Simulation summary

Within r2SCAN meta-GGA, Zn₃Ta(0001) [P6₃/mmc, No. 194] (11.1 Å thick film) is found to have an avg. NN distance r_NN of 2.639 Å, a z_max − z_min of the slab's atomic positions of 9.527 Å and a minimum nearest-neighbour distance of 2.596 Å.
Within DFT (PBEsol), a (101) thin film of Zn₃HfMg₂ (~12 Å thick ({310} of the parent cubic lattice), outermost Mg replaced by In) is found to have an avg. NN distance r_NN of 2.792 Å, a height difference Δz between the highest and lowest atoms of 11.37 Å and a distance from a substituted site to the nearest host atom in the film of 2.884 Å.
Within DFT (PBEsol), a (101) film of Mg2Y3Sc (about 14 Å thick ({301} on the underlying tetragonal axes), with In for the outermost Mg) is found to have an avg. NN distance r_NN of 3.220 Å, a height difference Δz between the highest and lowest atoms of 12.43 Å and a distance from a substituted site to the nearest host atom in the film of 3.153 Å.
A 2D slab of TiCl₂ [R3m, No. 160] (number of layers: 2) was studied in r2SCAN+D3(BJ), where its avg. NN distance r_NN equals 2.452 Å, its height difference Δz between the highest and lowest atoms equals 9.413 Å and its mean interlayer spacing ⟨d⟩ equals 6.253 Å.
The (010) surface of ZrTiTe3 [P21/m] (7.6 Å film) was studied in r2SCAN meta-GGA, where its avg. NN distance r_NN equals 2.712 Å, its z_max − z_min of the slab's atomic positions equals 6.777 Å and its minimum nearest-neighbour distance equals 2.578 Å.
ordered Mg₀.₈Zn₀.₂Rh(110) [P4/mmm, No. 123] (6.5 Å thick film) was studied in r2SCAN meta-GGA, where its avg. NN distance r_NN equals 2.605 Å, its z_max − z_min of the slab's atomic positions equals 4.540 Å and its minimum nearest-neighbour distance equals 2.485 Å.
Within HSE06 hybrid DFT, the (101) surface of Rb2TeBr6 [I4/m] (12.4 Å film) is found to have an avg. NN distance r_NN of 2.893 Å, a z_max − z_min of the slab's atomic positions of 9.482 Å and a minimum nearest-neighbour distance of 2.682 Å.
Within r2SCAN meta-GGA, VZr₄CN₄(110) [I4mm, No. 107] (4.5 Å thick film) is found to have an avg. NN distance r_NN of 2.145 Å, a z_max − z_min of the slab's atomic positions of 2.246 Å and a minimum nearest-neighbour distance of 2.041 Å.
AlAg₃(112̄0) [P6̄m2, No. 187] (4.3 Å thick film) was studied in r2SCAN meta-GGA, where its avg. NN distance r_NN equals 2.696 Å, its z_max − z_min of the slab's atomic positions equals 2.871 Å and its minimum nearest-neighbour distance equals 2.648 Å.
Ni₃Ir₈(100) [C2/m, No. 12] (8.1 Å thick film) was studied in r2SCAN meta-GGA, where its avg. NN distance r_NN equals 2.571 Å, its z_max − z_min of the slab's atomic positions equals 7.479 Å and its minimum nearest-neighbour distance equals 2.548 Å.
Within HSE06 hybrid DFT, ordered CdS₀.₅Se₀.₅(110) [I4̄2d, No. 122] (8.4 Å thick film) is found to have an avg. NN distance r_NN of 2.521 Å, a z_max − z_min of the slab's atomic positions of 6.810 Å and a minimum nearest-neighbour distance of 2.467 Å.
AuNiPd₂(101̄0) [R3̄m, No. 166] (4.8 Å thick film) was studied in r2SCAN meta-GGA, where its avg. NN distance r_NN equals 2.521 Å, its z_max − z_min of the slab's atomic positions equals 4.289 Å and its minimum nearest-neighbour distance equals 2.362 Å.